First-principles data

* Zr₉Co₇In₁₄ [Fm-3m]: r²SCAN 4d-projected electron count per Zr site in the occupied bands 3.1, Zr 4d-band center vs. EF (occupied states) -2.24 eV, 3d-projected electron count per Co site in the occupied bands 7.9, Co 3d-band center vs. EF (occupied states) -1.96 eV, 5s-projected electron count per In site in the occupied bands 1.1, In 5s-band center vs. EF (occupied states) -5.77 eV
* BaSm₂S₄ [Pnma]: r2SCAN+rVV10 me* 0.55 mₑ
* NiAl₆ [Cmcm]: r²SCAN ħω_p 6.18 eV, RMS Fermi velocity 7.47 ×10⁵ m/s, bulk resistivity × electron mean free path 10.4 ×10⁻¹⁶ Ω m², plasma frequency along the direction where it is lowest 5.20 eV, maximum plasma frequency 6.63 eV, ρ0λ along the best axis 9.27 ×10⁻¹⁶ Ω m²
* ScInS₃ [P2₁/m]: r2SCAN+rVV10 effective electron mass at 4° to the a* axis 0.64 mₑ, effective mass of electrons along the crystallographic b axis 1.0 mₑ, me* at 4° from c 3.2 mₑ
* MgIn₂As₂ [P6₃/mmc]: HSE06 calculated bandgap energy 0.00 eV
* Ca₂AlTiSi₂O₉F [P1]: r²SCAN 2p-projected electron count per O site in the occupied bands 5.1, normalized first moment of the occupied O 2p projected density of states about the VBM -2.19 eV, 2p-projected electron count per F site in the occupied bands 5.7, normalized first moment of the occupied F 2p projected density of states about the VBM -4.37 eV
* barium squarate (BaC₄O₄) [I4/mcm]: r²SCAN modulus of rigidity (G) 19.6 GPa, E-modulus 52.4 GPa, Poisson's ratio (μ) 0.34, theoretical density 3.29 g/cm3, bulk modulus 51.1 GPa, universal anisotropy index (5G_V/GR + KV/KR − 6) 0.82
* LaMnFeO₅ [Pbam]: r2SCAN+U me* 3.20 mₑ
* Mg₃Ti₂Al₁₈ [Fd-3m]: r²SCAN volume-specific absorption cross-section σ_abs/V of a small sphere in H₂O (400–700 nm) 8.2 μm²/μm³, volume-specific absorption cross-section σ_abs/V of a small sphere in H₂O (700–1350 nm) 2.3 μm²/μm³
* Hf2Rh5Ir [Pbam]: r²SCAN density of electronic states at εF 0.78 per eV per atom
* Cu₂NiAsS₄ [I-42m]: r²SCAN enthalpy of formation -0.27 eV/atom
* Pd₇SnAs₂Te₂ [I4/mmm]: r²SCAN interband imaginary permittivity ε″ at 0.5 eV 35, interband imaginary permittivity ε″ at 0.75 eV 42, interband imaginary permittivity ε″ at 1 eV 45, interband imaginary permittivity ε″ at 1.25 eV 46, interband imaginary permittivity ε″ at 1.5 eV 39, interband imaginary permittivity ε″ at 2 eV 22
* NaPbInF₆ [P4₂nm]: r2SCAN with spin–orbit coupling valence-band spin splitting 3 meV, spin-splitting energy ΔE (CB) 120 meV, conduction-band spin-splitting coefficient α 0.56 eV Å
* Ca₅Au₆ [Immm]: r²SCAN volume per atom 25.6 Å^3/atom
* Ti₂CoGe₂ [C2/m]: r²SCAN unscreened Drude plasma energy 2.70 eV, minimum unscreened ħω_p over polarizations 2.03 eV, lowest plasmon frequency 18.44 eV, total solar absorptance of an opaque surface 45 %, VLT (10 nm film) 23 %, hyperbolic window width 0.00 eV
* LiTaSiO₅ [P2₁/c]: r²SCAN me* at 3° from c 0.70 mₑ, effective electron mass at 3° to the a* axis 1.6 mₑ, effective mass of electrons along the crystallographic b axis 22 mₑ
* M-type lutetium orthotantalate [C2/c]: r2SCAN shifted to the HSE06 gap E_onset (direct absorption, α = 1/μm) 6.00 eV, calculated optical absorption onset relative to Eg 0.25 eV, E_onset (direct absorption, α = 10/μm) 6.22 eV, α_direct at λ = 589 nm 0.00 per μm, theoretical maximum power conversion efficiency of a 0.5 μm thick solar cell from direct absorption 0.0 %
* Ba₅Ir₂O₉ [P321]: r²SCAN 5p-projected electron count per Ba site in the occupied bands 5.9, normalized first moment of the occupied Ba 5p projected density of states about the VBM -12.25 eV, 5d-projected electron count per Ir site in the occupied bands 6.7, normalized first moment of the occupied Ir 5d projected density of states about the VBM -3.64 eV, 2p-projected electron count per O site in the occupied bands 5.1, normalized first moment of the occupied O 2p projected density of states about the VBM -3.29 eV
* Tl₃Cu₂NiBr₉ [P-3m1]: r2SCAN+U+rVV10 ⟨q_Bader⟩(Tl) 0.75 e, ⟨q_Bader⟩(Cu) 0.75 e, ⟨q_Bader⟩(Ni) 0.98 e, ⟨q_Bader⟩(Br) -0.53 e
* TiZn₂Si [P4/mmm]: r²SCAN ⟨q_Bader⟩(Ti) 1.22 e, ⟨q_Bader⟩(Zn) -0.19 e, ⟨q_Bader⟩(Si) -0.85 e
* Ge2VF8 [P-1]: r2SCAN+U+rVV10 hole effective mass at 17° from [110] 0.76 mₑ, hole effective mass at 18° from [1−11] 2.4 mₑ, hole effective mass at 10° from [011] 7.3 mₑ
* PdAg2F [P-6m2]: r²SCAN ħω_p 4.19 eV, RMS Fermi velocity 5.68 ×10⁵ m/s, bulk resistivity × electron mean free path 18.3 ×10⁻¹⁶ Ω m², plasma frequency along the direction where it is lowest 1.83 eV, maximum plasma frequency 4.97 eV, ρ0λ along the best axis 13.2 ×10⁻¹⁶ Ω m²
* half-Heusler MnNiSb: r²SCAN modulus of rigidity (G) 56.2 GPa, E-modulus 144 GPa, Poisson's ratio (μ) 0.28, theoretical density 7.65 g/cm3, bulk modulus 111 GPa, universal anisotropy index (5G_V/GR + KV/KR − 6) 0.04 [observed: density = 7530 kg/m³ (C1_b half-Heusler)]
* silver indium disulfide (AgInS₂) [R3m]: r²SCAN B/G ratio 3.91, P-wave velocity VP 4.14 km/s, S-wave velocity VS 1.81 km/s, average acoustic velocity 2.04 km/s, Debye temp. 217 K, minimum lattice thermal conductivity 0.55 W/mK [observed: AgInS2 (chalcopyrite, I-42d): Debye temperature = 201 K]